Task: estimate the r2SCAN+rVV10 result for Cs2MoS4 (Pnma).
Answer: magnetic moment 0.00 μB per atom

Q: What does DFT (PBEsol) give for Zr5Ag2H8 (I4/mmm)?
A: The incompressibility is 136 GPa.

Task: estimate the r2SCAN+U result for copper molybdate (C2/c).
Answer: magnetic moment 0.00 μB per atom

Task: estimate the r2SCAN meta-GGA result for Cs2CuGaP2 (P4_2/m).
Answer: magnetic moment 0.00 μB per atom